Simulation summary

[GGA-PBEsol] BaLaAu4 (I-4m2), (100) facet, 8.4-Å-thick slab: surface energy = 0.83 J/m²
[GGA-PBEsol] Zr8NO2 (P-3m1): lowest optical phonon at the zone centre (negative if imaginary) = 53.99 cm⁻¹
[rVV10] IrSnS4 (C2/m), 2D sheet, 2 ML: cleavage energy = 0.45 J/m²
[HISS] VTi3C3N (R3m), (11-20) facet, 6.0-Å-thick slab: density of states within about 0.2 eV of the Fermi level = 0.323 states/eV per atom
[rMS-RPBEl] ordered In0.875Ga0.125Se (R3m), 2D sheet, 1L: calculated smallest direct gap = 1.866 eV
[MACE-MPA-0 (machine-learned potential)] MgZr2In (P4/mmm), Ga replacing In (GaIn), on 1 of 8 sublattice sites: substitution energy = -0.24 eV
[r²SCAN] Ti7C3N4 (R-3m), Zr substituting for Ti (site 2 of 4), 14.3% Zr: density of states within about 0.4 eV of the Fermi level = 0.315 states/eV per atom
[r2SCAN+SOC] Mg5Zn3 (P63/mcm), Sn substituting for Mg (8-fold site), 1 in 20: density of states within about 0.4 eV of the Fermi level = 0.333 states/eV per atom